The (110) surface of AgCuAl2 [P4mm] (9.9 Å film) was studied in r2SCAN, where its electronic density of states near the Fermi level (within about 0.2 eV) equals 0.411 states/eV per atom. Within PBE, orthorhombic N3 Nb1 Zr2 [Immm] is found to have an electronic density of states near the Fermi level (within about 0.2 eV) of 0.360 states/eV per atom. Within PBE, the (100) surface of MnP-type IrSi [Pnma] (5.5 Å film) is found to have an electronic density of states near the Fermi level (within about 0.2 eV) of 0.905 states/eV per atom. Within PW91, a (0001) thin film of Cu3 Sn1 (about 9 Å thick, with Rh for the outermost Sn) (remark: doubtful) is found to have an electronic density of states near the Fermi level (within about 0.2 eV) of 0.347 states/eV per atom. Within PBE, hexagonal S1 Ti1 [P-6m2] (remark: doubtful) is found to have an electronic density of states near the Fermi level (within about 0.2 eV) of 0.182 states/eV per atom. The (11-20) surface of trigonal Au1 Pd2 Sn2 [P3m1] (6.7 Å film) was studied in WC (remark: doubtful), where its electronic density of states near the Fermi level (within about 0.2 eV) equals 0.402 states/eV per atom. Within r2SCAN+rVV10, the (100) surface of SrYCoO4 [I4mm] (5.5 Å film) is found to have an electronic density of states near the Fermi level (within about 0.2 eV) of 0.500 states/eV per atom. Measurements on Ni3Fe (Pm-3m) find an ordered moment of 2.97 μB (Cu3Au type (L1_2), for Fe, 298 K, neutron diffraction and magnetization). Within WC, L12 Ni<sub>3</sub>Fe is found to have an electronic density of states near the Fermi level (within about 0.2 eV) of 0.696 states/eV per atom, a spin polarisation near the Fermi level of -56.50 % and a highest spin moment of any atom of 2.870 μB. The (001) surface of cubic Ag [Fm-3m] (12.2 Å film) was studied in SCC-DFTB (tight binding), where its electronic density of states near the Fermi level (within about 0.2 eV) equals 0.337 states/eV per atom. The (100) surface of MgNi2AgGe2 [Pmn21] (8.1 Å film) was studied in PBE, where its electronic density of states near the Fermi level (within about 0.2 eV) equals 0.533 states/eV per atom. Within vdW-DF-cx, ScAg2 [I4/mmm] is found to have an electronic density of states near the Fermi level (within about 0.2 eV) of 0.420 states/eV per atom and a mean carrier speed at the Fermi energy of 5.026 10⁵ m/s. Within PBE, the (001) surface of tetragonal Co1 Fe2 O3 [I4/mmm] (6.3 Å film) is found to have an electronic density of states near the Fermi level (within about 0.2 eV) of 0.843 states/eV per atom, a spin polarisation near the Fermi level of -98.84 % and a highest spin moment of any atom of 3.697 μB.